Calculated properties

At the r2SCAN on r2SCAN+rVV10 geometries level, N-substituted 2H-MoSe2 (P63/mmc, 6.25% of the Se sublattice, 2.0×10²¹ dopants/cm³) (bulk layered crystal, periodic array of neutral dopants, at the undoped r2SCAN+rVV10 lattice, no spin-orbit coupling) (remark: not checked against measurements; its carriers are neither clearly free nor bound) shows a conduction-band shift ΔEc relative to the undoped crystal, aligned at the host cores of 0.143 eV, an unfolded spectral weight of the conduction band minimum of 82 % and a N contribution to the conduction band minimum of 0.5 %. According to transition-state theory on r2SCAN+rVV10, the reaction Hf(MeCp)2Me(OMe) → Hf(MeCp)2(OMe)* + Me* (Hf(MeCp)2Me(OMe) = methoxo(methyl)bis(methylcyclopentadienyl)hafnium) on Cu (111), bare (1.48 nm² cell, gas at 10 Pa) (remark: this method missed its lab check on sticking probabilities; from a constrained structure, not a true saddle; the product can fall back, so it assumes a further step that takes 1 s; with estimated vibrations) has a log10(net TOF / s⁻¹) at 150 °C, without competing reactions of -1.3, a log10(net TOF / s⁻¹) at 250 °C, without competing reactions of -3.9, a log10(net TOF / s⁻¹) at 350 °C, without competing reactions of -5.7 and a log10(net TOF / s⁻¹) at 450 °C, without competing reactions of -7.0. At the transition-state theory on rev-vdW-DF2//r2SCAN+rVV10 level, the reaction Ru(EtCp)2 → C14H17Ru* + H* (by C-H scission, on the surface's metal atoms; Ru(EtCp)2 = bis(ethylcyclopentadienyl)ruthenium) at a full inhibitor layer of benzotriazole (bound by benzotriazole → C6H4N3* + ½ H2; 5.0 per nm²) on clean TiN(100) surface (1.78 nm² cell, gas at 10 Pa) (remark: not checked against measurements; from a constrained structure, not a true saddle; with estimated vibrations) shows a kB T² d ln k/dT for the reaction from the adsorbed state at 250 °C of 5.05 eV, a lg(k/s⁻¹) for the reaction starting from the adsorbed state, 250 °C of -35.2 and a log10 of the reaction probability per surface collision at 250 °C of -48.5. According to scalar-relativistic r2SCAN, an isolated pair of neutral Cr and I atoms (lowest electronic state found, spin-unrestricted) has a total spin squared ⟨S²⟩ at an interatomic distance of 0.3 Å of 0.75, a total spin squared ⟨S²⟩ at an interatomic distance of 0.35 Å of 1.76, a total spin squared ⟨S²⟩ at an interatomic distance of 0.4 Å of 4.54, a total spin squared ⟨S²⟩ at an interatomic distance of 0.45 Å of 3.76, a total spin squared ⟨S²⟩ at an interatomic distance of 0.5 Å of 3.76 and a total spin squared ⟨S²⟩ at an interatomic distance of 0.6 Å of 3.76. At the r2SCAN ΔSCF on r2SCAN+rVV10 geometries level, a C atom (bonded to 2 H and 2 C; C-C 1.48 to 1.52 Å) of intact adsorbed butanal on amorphous Al2O3 surface with OH at an areal density of 7.2 nm⁻² (coverage 0.90 per nm²) (remark: not checked against measurements; one small patch, and a learned potential made the glass; the surface is metastable, as it has a lower form; less sure, as electrons probably drifted into a level that the hole pulls down) shows a core-level C 1s binding-energy shift (relative to C bonded to 2 H and 2 C in gaseous butanal, 1.50 and 1.52 Å from its heavy neighbours) of 0.17 eV and a final-state (screening) part of the C 1s shift (relative to C bonded to 2 H and 2 C in gaseous butanal, 1.50 and 1.52 Å from its heavy neighbours) of -0.85 eV. According to LAK on r2SCAN geometries, an O atom (bonded to 2 In, 1 Ga and 1 Zn; 3.71 Å from the defect) at an O vacancy (charge 0; the missing O was bonded to 3 In and 1 Ga; nearest metals Ga at 1.4 Å, In at 1.8 Å, In at 2.3 Å, In at 2.9 Å and Ga at 3.7 Å) in amorphous In-Ga-Zn-O (In:Ga:Zn = 3:2:1) (remark: such values missed their lab check; a learned potential made the glass; the structure isn't a minimum in HSE06) has a ¹⁷O QCC (C_Q) of -2.45 MHz. According to DFT (r2SCAN), Si in Fd-3m (in compression along [111], other stresses relaxed) has a compressive Cauchy stress at a compressive strain of 12% of 23.0 GPa, a compressive Cauchy stress at a compressive strain of 14% of 26.0 GPa, a compressive Cauchy stress at a compressive strain of 16% of 28.7 GPa, a compressive Cauchy stress at a compressive strain of 18% of 30.8 GPa, a compressive Cauchy stress at a compressive strain of 19.4% of 31.3 GPa and a compressive Cauchy stress at a compressive strain of 20% of 31.3 GPa. At the ωB97X-D3(BJ) level, gaseous GaMeF⁺ (singlet, cation of: fluoro(methyl)gallium) shows a zero-point vibrational energy of 1.052 eV, a harmonic wavenumber of the lowest-frequency vibration of 146 cm-1 and a maximum harmonic vibrational wavenumber of 3188 cm-1. At the DFT (r2SCAN) level, barium substituting for magnesium in periclase (magnesium oxide) (neutral) shows an onsite force constant Φii of the barium atom along any direction of 19.4 eV/Å². According to PBEsol with a finer k-mesh on r2SCAN+rVV10 geometries, a ferroelectric o-phase (Pca21) ZrO2 (001) layer between two grounded Al (111) contacts (8 cation planes thick, fcc Al strained to fit the film, abrupt single-domain model, polarization counted from cubic fluorite) (remark: the same calculation in r2SCAN+rVV10 missed its lab check; the electrode is strained by up to 6.5%; includes any change in the interface's bonding) has a switching-induced shift of the electron injection barrier (P away from minus toward the electrode) of -0.06 eV. According to transition-state theory on RPBE//r2SCAN+rVV10, the reaction H2(g) + Cl* → H* + HCl(g) (exchange with a surface group; the molecule's H atom bonds to the surface group's Cl atom, and the rest of the molecule stays on the surface) at a surface Ga atom at the trench's edge on otherwise clean (001) surface of GaAs in the β2(2×4) structure (a neighbouring As bears H, 2.55 nm² cell) (remark: not checked against measurements) has a lg(r/s⁻¹) per free surface site, gas → TS, 1 Torr, 400 °C of -9.8, a lg(r/s⁻¹) per free surface site, gas → TS, 1 Torr, 550 °C of -7.3 and a lg(r/s⁻¹) per free surface site, gas → TS, 1 Torr, 700 °C of -5.6. At the DFT (r2SCAN) level, IrSb in P63/mmc (r2SCAN structure) (remark: the lattice has imaginary phonons at 295 K in one or more functionals) shows a G/A (ballistic) across (0001) of 0.807 ×10¹⁵ S/m², a G/A (ballistic) across (10-10) of 0.788 ×10¹⁵ S/m², a G/A (ballistic) across (11-20) of 0.762 ×10¹⁵ S/m² and a G/A (ballistic) across (10-11) of 0.764 ×10¹⁵ S/m². According to r2SCAN+rVV10, a vacuum-separated ZrO2 (-101) slab containing 8 cation layers and constructed from the monoclinic structure (space group P21/c) (with 1 × (3 O replaced by 2 N) on each face per 35 Å² cell) (remark: the same calculation in HSE06 missed its lab check; the k-mesh can miss a band edge) has an ionization energy from the bulk VBM averaged over both surfaces of 6.92 eV. At the LAK on r2SCAN geometries level, an O atom (bonded to 3 In; 3.29 Å from the defect) at an O vacancy holding one H (charge -1; as H on metal; the missing O was bonded to 3 In and 1 Zn; nearest metals Zn at 1.6 Å, In at 2.0 Å, In at 2.3 Å, In at 2.5 Å and Ga at 3.6 Å) in InGaZnO4 in the amorphous phase (remark: such values missed their lab check; a learned potential made the glass; metals trap two of the electrons, and in HSE06 such forms are almost never as stable as charge +1) shows a ¹⁷O QCC (C_Q) of 4.25 MHz. According to transition-state theory on rev-vdW-DF2//r2SCAN+rVV10 (no better than guessing on published processes), the initial uptake of dichlorobis(cyclopentadienyl)hafnium after the inhibitor (dimethylamino)trimethylsilane (100 Pa; a layer with a one-molecule gap in each cell wherever it stays) on clean W(110) vs. amorphous SiO2 with 4.1 OH/nm² (precursor at 10 Pa) (remark: this method missed its lab check on sticking probabilities; first steps on ideal surfaces, not a film's selectivity; one patch of a glass that a learned potential made; the limits are for a further step that takes 1 s or no time; the reference surface relaxed to a lower form; the slab has a lower form; this approach missed its lab check on selectivity; uptake on SiO2 may be too high; uptake on W(110) may be too high) has a lower bound on log10 of the ratio of uptake rates, W(110) to SiO2, at 250 °C of 12.5 and an upper bound on log10 of the uptake-rate ratio, W(110) to SiO2, at 250 °C of 13.5. According to HSE06 (relaxed in HSE06), an O vacancy in amorphous In-Ga-Zn oxide (In:Ga:Zn = 4:2:3) (168-atom sample no. 3, Fermi level at the conduction band minimum, against ½O2) (remark: a learned potential made the glass; not checked against measurements) has a defect formation energy at the lowest-energy site, q = 0 of 2.34 eV. At the LAK level, YPd in Cmcm (remark: not checked against measurements) shows a G/A (ballistic) across (111) of 0.672 ×10¹⁵ S/m² and a mean ballistic G/A, averaged over all planes of 0.604 ×10¹⁵ S/m². At the scalar-relativistic LDA level, an isolated As⁰–Kr⁰ atom pair (lowest electronic state found, relative to the separate atoms) (remark: not checked against measurements) shows an E_int at R = 1.3 Å of 44.30 eV, an E_int at R = 1.4 Å of 29.78 eV, an E_int at R = 1.5 Å of 20.00 eV, an E_int at R = 1.6 Å of 13.44 eV, an E_int at R = 1.8 Å of 6.123 eV and an E_int at R = 2 Å of 2.904 eV. According to rev-vdW-DF2//r2SCAN+rVV10, the etch step (*N)2(*NH)Si(OH) + H2O(g) → (*N)2Si(OH)2···*NH2 (H2O adding across the Si-N back bond (to *NH)) on (0001) surface of β-Si3N4 terminated by NH2 (6.0 nm⁻²) and NH (6.0 nm⁻²) (1.50 nm² cell) (remark: r2SCAN+rVV10 missed its lab check on barriers) has an activation barrier relative to the adsorbed reactants of 1.96 eV, a transition state energy ETS referenced to the free reactants of 1.43 eV and a reverse barrier height of 0.45 eV. According to r2SCAN ΔSCF on r2SCAN+rVV10 geometries, a surface W atom (bonded to 10 W, and to O of the adsorbate; 0.1 Å above the adsorbate-free surface's top heavy atom; one of 2 alike) beside reacted MoO2Cl2 (split into ClMoO2 (on W) and Cl (on W)) on bare (110)-oriented tungsten surface (coverage 0.88 per nm²) (remark: its lab check passed, but had no case like this; other products may be lower) has an EB(W 4f7/2) (EF = 0, calibrated to one experimental line) of 31.49 eV, an EB(W 4f7/2) − EB(substrate W 4f7/2) of 0.10 eV, an initial-state component of the W 4f7/2 binding energy shift with respect to the substrate line of 0.17 eV and a final-state (screening) contribution to the W 4f7/2 binding energy shift from the substrate line of -0.07 eV. At the LAK on r2SCAN geometries level, Sn-doped 4H-SiC (P6₃mc, 1.3×10²¹ cm⁻³, 2.78% of Si sites substituted) (periodic array of neutral dopants, site beside 4 C (hexagonal), at the undoped r2SCAN lattice, site symmetry 3m, no spin-orbit coupling) (remark: not checked against measurements; another form is close in energy, and other methods may prefer it) shows a VBM shift upon doping, with host-core alignment of 0.040 eV, a VBM spectral weight of 91 %, a VBM weight on Sn of 4.1 %, a conduction-band shift ΔEc relative to the undoped crystal, aligned at the host cores of 0.010 eV, an unfolded spectral weight of the conduction band minimum of 98 % and a Sn contribution to the conduction band minimum of 2.3 %. According to ωB97M-V//ωB97X-D3(BJ), the gas-phase dissociation n-C3F7⁻ → CF3CF2CF⁻ + F (parent molecule: heptafluoropropyl radical) (remark: not checked against measurements) has a D(0 K) of 4.76 eV. At the PW6B95-D3(BJ)//ωB97X-D3(BJ) level, the reactant complex of the gas-phase abstraction Ru(dmbd)(CO)3 + NH2 → Ru(CH3C(CH2)C(CH2)CH2)(CO)3 + NH3 (doublet; dmbd: 2,3-dimethylbutadiene) (remark: not checked against measurements) shows an enthalpy change from the free reactants at 298 K of -13.7 kJ/mol. At the HSE06//r2SCAN+rVV10 level, the removal of one surface atom as HfCl4(g) on (-111) surface of monoclinic HfO2, bare at first, then loaded with 5.3 HCl per nm² (1.31 nm² cell) (remark: not checked against measurements; a rebuilt layer, which a real surface needn't reach; an upper bound) shows an E_removal (easiest site found, any ligands from the surface) of 4.22 eV.